Calculated properties

| Formula | Symmetry | System | Method | Result |
|---|---|---|---|---|
| Fe3Co2Mn | P-3m1 | +2% biaxial strain in the (10-10) plane, other dimensions held | DFT (LDA) | density of states within about 0.2 eV of the Fermi energy 1.065 states/eV per atom; spin polarization P close to the Fermi level 28.86 %; largest single-site spin moment (m_max) 2.641 Bohr magnetons |
| TiV2 | Fd-3m | -1.5% uniaxial strain along [111] | DFT (r2SCAN) | density of states within about 0.2 eV of the Fermi energy 2.660 states/eV per atom; energy relative to the unstrained structure -0.925 meV/atom; uniaxial stress σ (positive in tension) 1.028 GPa |
| TaNbCN | P4/mmm | - | DFT-PBEsol | density of states within about 0.2 eV of the Fermi energy 0.404 states/eV per atom; ⟨vF⟩ 8.591 10⁵ m/s |
| Pb2SiC | P-6m2 | - | r²SCAN+rVV10 | density of states within about 0.2 eV of the Fermi energy 0.525 states/eV per atom; ⟨vF⟩ 3.555 10⁵ m/s |
| NbWSe4 | P-6m2 | - | DFT-PBE | density of states within about 0.2 eV of the Fermi energy 0.480 states/eV per atom |
| NbCo2Al | P4/mmm | - | revPBE | density of states within about 0.2 eV of the Fermi energy 0.758 states/eV per atom; ⟨vF⟩ 3.722 10⁵ m/s |
| MoP (molybdenum monophosphide) | P63/mmc | - | r²SCAN+rVV10 | density of states within about 0.2 eV of the Fermi energy 0.405 states/eV per atom; ⟨vF⟩ 6.289 10⁵ m/s |
| Hf2W2N5 | C2/m | +4.5% biaxial strain in the (001) plane, other dimensions held | DFT (LDA) | density of states within about 0.2 eV of the Fermi energy 0.251 states/eV per atom; energy relative to the unstrained structure 89.32 meV/atom; half-trace of the in-plane stress tensor (compression negative) 25.88 GPa |